Simulation summary

At the r2SCAN level, FeAl3Si2 (space group Pbcn) shows a net moment of 0.00 μB per atom.

At the r2SCAN level, Eu2Cu9In8 (space group R-3m) shows a net moment of 0.00 μB per atom.

According to r²SCAN+U, Ni3Mo2O6 (space group C2/m) has a net moment of 0.00 μB per atom.

According to r2SCAN, RbNaAl2C4N8 (space group P21212, no. 18) has a net moment of 0.00 μB per atom.

According to HSE06, Th2BiLa2O3NTe (space group Pmm2, no. 25) has a net moment of 0.00 μB per atom.

At the r2SCAN level, scandium gallium oxide (ScGaO3) (space group Pna21, no. 33) shows a net moment of 0.00 μB per atom.

According to r2SCAN, Al2CaSi2O8 (space group P-3c1, no. 165) has a net moment of 0.00 μB per atom.

At the r2SCAN level, Mg2Ag6CaGe4O12 (space group C2/m, no. 12) shows a net moment of 0.00 μB per atom.

At the r²SCANh level, CsLuO4 (space group I41/a, no. 88) shows a net moment of 0.00 μB per atom.

According to r²SCAN+rVV10, NaGaSb4 (space group Pc) has a net moment of 0.00 μB per atom.

According to r2SCAN, potassium manganese nitride (KMn3N) (space group P4/mmm, no. 123) has a net moment of 0.83 μB per atom.

At the r2SCAN level, praseodymium nickel boride (PrNi4B) (space group P6/mmm, no. 191) (remark: 4f moments left out) shows a net moment of 0.00 μB per atom. Experiment gives it a saturation moment per atom of 0.3 μB.

At the r2SCAN level, indium tantalum oxide (In3TaO6) (space group P312, no. 149) shows a net moment of 0.00 μB per atom.

According to r2SCAN, TaHfSrTlO6 (space group P4/nmm, no. 129) has a net moment of 0.00 μB per atom.

According to r2SCAN, CdAg2GeTe4 (space group Pc, no. 7) has a net moment of 0.00 μB per atom.

According to HSE06, HgCdC2O6 (space group R-3, no. 148) has a net moment of 0.00 μB per atom.

At the r²SCAN+rVV10 level, zinc gallium hafnium nitride (ZnGa3HfN5) (space group R3m, no. 160) shows a net moment of 0.00 μB per atom.

According to r2SCAN, Th2Zn17-type Zn17Dy2 (remark: 4f moments left out) has a net moment of 0.00 μB per atom.

According to r2SCAN, scandium zirconium nitride (Sc2ZrN2) (space group Immm, no. 71) has a net moment of 0.00 μB per atom.

According to r2SCAN, TaNiB2 (space group Pnma) has a net moment of 0.00 μB per atom.

According to r²SCAN+U, FeSbO3 (space group Cmc21, no. 36) has a net moment of 0.00 μB per atom.

According to r²SCAN+rVV10, Cd(NH3)2Cl2 (space group Cmm2) has a net moment of 0.00 μB per atom.

According to r2SCAN, KPbTiTaO6 (space group R3m) has a net moment of 0.00 μB per atom.

According to r2SCAN, ScPt2Be3 (space group P6/mmm) has a net moment of 0.07 μB per atom.